Calculated properties

crystal	symmetry	case	method	electron affinity (EA) [eV]
USeO5	P21/m, #11	2D sheet, 2-layer slab	HSE06+D3(BJ)	3.91